DFT results

| formula | space group | functional | result |
|---|---|---|---|
| SnSb7 | R3m | DFT (LDA) | enthalpy of formation 0.0 eV/atom |
| MoVN2 | P4/mmm | PBEsol+SOC | mean Fermi velocity ⟨vF⟩ 4.389 10⁵ m/s |
| Al3PAsSb | Imm2 | DFT-PBEsol | computed energy gap 1.0 eV |
| Ce2BiO2 | I4/mmm | revPBE | net magnetic moment μ 0.2 μB per atom |